We ran DFT-r2SCAN on the neon interstitial in orthorhombic Pd2Te (Pnma, #62) (remark: with the framework broken) and found that its binding energy of one added Ne atom is -1.41 eV.
We ran DFT-r2SCAN on the neon interstitial in hexagonal Ta5Al3C (P63/mcm, #193) and found that its binding energy of one added Ne atom is -6.98 eV, its volume that one added Ne atom takes up is 16.1 Å³ and its change of the cell's net moment with one Ne atom added is 0.00 μB.